Calculated properties

r2SCAN with semicore states predicts that a Zn atom (bonded to 4 O at 1.94 to 2.14 Å) in reduced-density amorphous InGaZnO4 (ρ = 5.24 g cm⁻³) (melt-quench model no. 8, without defects) (remark: such values missed their lab check; a learned potential made the glass) has a C_Q(⁶⁷Zn) of 30.7 MHz.
LAK on r2SCAN geometries gives a Zn atom (bonded to 5 O; 3.77 Å from the defect) at an O vacancy (charge 0; the missing O was bonded to 2 In and 2 Zn; nearest metals Zn at 1.6 Å, Zn at 1.8 Å, In at 1.9 Å, In at 2.8 Å and Zn at 2.9 Å) in amorphous In-Zn oxide (In:Zn = 1:3) (remark: such values missed their lab check; a learned potential made the glass) a C_Q(⁶⁷Zn) of 15.3 MHz.